| crystal | method | remark | result |
|---|---|---|---|
| a-Al2O3–Fe3Hf interface | r²SCAN | a learned potential made the glass; this method failed a lab check: effective work function on HfO₂ | effective work function 3.911 eV |
| a-SiO2–Cr3Mn interface | r²SCAN | a learned potential made the glass | effective work function 3.933 eV; work function of the parted electrode 4.091 eV |
| Sb3Sr on amorphous ZrO2 | r²SCAN | a learned potential made the glass; this method failed a lab check: effective work function on HfO₂ | effective work function 3.826 eV |
| a-HfO2–crystalline Cu3W interface, with 4.5 O/nm² at the interface | r²SCAN | a learned potential made the glass; this method failed its lab check | effective work function 4.699 eV |
| a-ZrO2–Zn3Ru interface | r²SCAN | a learned potential made the glass; this method failed a lab check: effective work function on HfO₂ | effective work function 3.751 eV |
| a-SiO2–Cd3Sn interface | r²SCAN | a learned potential made the glass | effective work function 4.094 eV; work function of the parted electrode 4.074 eV; unrelaxed work of separation 0.175 J/m² |
| a-HfO2–crystalline RuTa interface, with 2 O/nm² at the interface | r²SCAN | a learned potential made the glass; this method failed its lab check | effective work function 4.123 eV |
| a-HfSiO4–Ir3Si interface | r²SCAN | a learned potential made the glass; this method failed a lab check: effective work function on HfO₂ | effective work function 4.915 eV |
| BaNi on amorphous Al2O3 | r²SCAN | a learned potential made the glass; this method failed a lab check: effective work function on HfO₂ | effective work function 3.315 eV |
| crystalline Mo3Pb on amorphous HfSiO4 with 7 O/nm² between them | r²SCAN | a learned potential made the glass; this method failed its lab check | effective work function 4.669 eV |
| a-Al2O3–crystalline Hf3YN4 interface | r²SCAN | a learned potential made the glass; this method failed its lab check | effective work function 5.383 eV |
| a-HfO2–crystalline HfTiC2 interface, with 2 O/nm² at the interface | r²SCAN | a learned potential made the glass; this method failed its lab check | effective work function 3.465 eV |
| a-SiO2–Co3Cr interface | r²SCAN | a learned potential made the glass | effective work function 4.207 eV; work function of the parted electrode 4.309 eV; unrelaxed work of separation 1.243 J/m² |
| crystalline HfMo on amorphous HfO2 with 4.5 O/nm² between them | r²SCAN | a learned potential made the glass; this method failed its lab check | effective work function 3.715 eV |
| largely disordered Cu3Nb on amorphous ZrO2 with 7 O/nm² between them | r²SCAN | a learned potential made the glass; this method failed its lab check | effective work function 4.068 eV |
| a-ZrO2–crystalline W3TaN4 interface, with 4.5 O/nm² at the interface | r²SCAN | a learned potential made the glass; this method failed its lab check | effective work function 4.677 eV |